First-principles data

According to r2SCAN meta-GGA, BaNiAuP (P4/nmm) has a ΔHf of -0.8 eV per atom.
At the HSE06 hybrid DFT level, triclinic C₈H₁₂F₆N₄O₆S₂Zn (No. 2) shows a theoretical E_gap of 6.2 eV.
At the r²SCAN+rVV10 level, monoclinic sodium silver hafnium telluride (Na₂Ag₂HfTe₄) (No. 12) shows a mean Na Bader volume of 10.5 Å^3, a mean Ag Bader volume of 21.1 Å^3, a mean Hf Bader volume of 15.4 Å^3 and a mean Te Bader volume of 41.2 Å^3.
At the HSE06 hybrid DFT level, monoclinic C₁₂H₁₂CuN₄O₄ (No. 15) shows a theoretical E_gap of 3.1 eV.
According to HSE06 hybrid DFT, monoclinic C₁₃H₁₀BF₂N₃ (No. 9) has a theoretical E_gap of 2.4 eV.
At the r2SCAN meta-GGA level, orthorhombic SrNiGa₃ intermetallic (No. 63) shows a CIELAB lightness L* of 80, a CIELAB a* of 0.00, a b* value of 10 and a C*ab of 10.
According to r2SCAN meta-GGA, monoclinic Ni₂Rh₄Zn intermetallic (No. 12) has a mean Ni Bader volume of 10.6 Å^3, a mean Rh Bader volume of 14.7 Å^3 and a mean Zn Bader volume of 10.4 Å^3.
According to r2SCAN meta-GGA, tetragonal lanthanum magnesium iridium germanide (La₂MgIr₄Ge₃) (No. 115) has a mean La Bader volume of 20.4 Å^3, a mean Mg Bader volume of 5.6 Å^3, a mean Ir Bader volume of 24.0 Å^3 and a mean Ge Bader volume of 15.6 Å^3.
According to r²SCAN+U+rVV10, tetragonal francium manganese bromide (Fr₃MnBr₅) (No. 140) has an electric field gradient Vzz at Mn of -0.41 ×10²¹ V/m², an asymmetry parameter of the electric field gradient at Mn of 0.00, a Mn quadrupolar coupling magnitude of 3.24 MHz and a maximum manganese nuclear quadrupole resonance (NQR) frequency of 0.972 MHz.
At the r²SCAN+rVV10 level, IrSeCl (P3m1) shows a hole effective mass mh* in the (001) plane of 1.1 mₑ and a hole effective mass along c of 1.4 mₑ.
According to r2SCAN meta-GGA, orthorhombic thorium rhenium boride (ThReB₄) (No. 65) has a mean Bader effective charge QB of Th of 1.92 e, a mean Bader effective charge QB of Re of 0.25 e and a mean Bader effective charge QB of B of -0.54 e.
According to r²SCAN+rVV10, trigonal Br₇Rh₃S (No. 156) has a Rh 4d orbital occupancy per atom of 7.8, a band center ε_4d − E_VBM of occupied Rh states of -2.33 eV, a S 3p orbital occupancy per atom of 4.2, a band center ε_3p − E_VBM of occupied S states of -3.50 eV, a Br 4p orbital occupancy per atom of 5.2 and a band center ε_4p − E_VBM of occupied Br states of -2.97 eV.
At the r2SCAN meta-GGA level, rhombohedral Ca₂LaCu₂Al₇ intermetallic (No. 166) shows a spectral reflectance R(λ) at 450 nm of 58 %, a spectral reflectance R(λ) at 550 nm of 61 %, a spectral reflectance R(λ) at 633 nm of 61 % and a spectral reflectance R(λ) at 650 nm of 61 %.
According to r2SCAN meta-GGA, trigonal europium zinc arsenide (EuZn₂As₂) (No. 164) has a 400–700 nm absorption cross section per volume of a sphere in water in the small-particle limit of 6.2 μm²/μm³ and a 700–1350 nm absorption cross section per volume of a sphere in water in the small-particle limit of 2.4 μm²/μm³.
According to r²SCAN shifted to the HSE06 gap, orthorhombic O₉PoSb₃ (No. 63) has a theoretical absorption onset relative to the band gap of 0.21 eV, a photon energy at which the direct absorption coefficient reaches 10 μm⁻¹ of 2.11 eV, an α_direct at λ = 589 nm of 9.0 per μm and an ideal solar cell efficiency for a 0.5 μm thick absorber with direct absorption only of 18.2 %.
At the r2SCAN meta-GGA level, rhombohedral bismuth copper oxide (BiCuO₂) (No. 166) shows an O 2p orbital occupancy per atom of 5.1 and a band center ε_2p − E_VBM of occupied O states of -4.07 eV.
According to r2SCAN meta-GGA, monoclinic lanthanum iridium silicide (La₂Ir₂Si) (No. 15) has a CIELAB lightness L* of 74, a CIELAB a* of 2, a b* value of 0.00 and a C*ab of 3.
At the r2SCAN meta-GGA level, tetragonal Ni₃Si (trinickel silicide) (No. 139) shows a mean Ni Bader volume of 10.3 Å^3 and a mean Si Bader volume of 10.9 Å^3.
According to HSE06 hybrid DFT, Rb5Nb3OF18 (I4cm) has a theoretical minimum vertical gap between the valence and conduction bands of 6.16 eV and a theoretical Eg^SOC of 6.12 eV.
At the r²SCAN+SOC level, orthorhombic silver platinum rhodium oxide (AgPtRhO₄) (No. 74) shows a r2SCAN band gap with spin-orbit coupling of 1.04 eV.
According to r2SCAN meta-GGA, TiFe5Al4 (P4/mmm) has a volume dependence of the magnetic moment, ∂ln m/∂ln V of 2.62 and a bulk modulus of 137 GPa.
At the r²SCAN+rVV10 level, La3ScSe4 (Cmmm) shows an electronic DOS at the Fermi energy of 0.60 per eV per atom.
At the r2SCAN meta-GGA level, hexagonal LaYRh₄In₂ intermetallic (No. 187) shows a 400–700 nm absorption cross section per volume of a sphere in water in the small-particle limit of 17 μm²/μm³ and a 700–1350 nm absorption cross section per volume of a sphere in water in the small-particle limit of 4.9 μm²/μm³.
At the r2SCAN meta-GGA level, Au8In2Al (Immm) shows a second-order elastic constant C11 of 164 GPa, a second-order elastic constant C12 of 91.6 GPa, a second-order elastic constant C13 of 110 GPa, a second-order elastic constant C22 of 71.8 GPa, a second-order elastic constant C23 of 87.6 GPa and a second-order elastic constant C33 of 131 GPa.